Calculated properties

According to r²SCAN, the 237Np Mössbauer parameters of potassium rhodium neptunium sulfide KRhNp2S4 [Cmcm] has a δ(Np) relative to NpAl2 of 16 mm/s.
At the r²SCAN level, the lithium cadmium uranium sulfide Li2CdUS4 [P2/m] shows a mean Bader atomic volume of lithium of 3.9 Å³, a mean Bader atomic volume of cadmium of 16.5 Å³, a mean Bader atomic volume of uranium of 19.1 Å³ and a mean Bader atomic volume of sulfur of 29.2 Å³.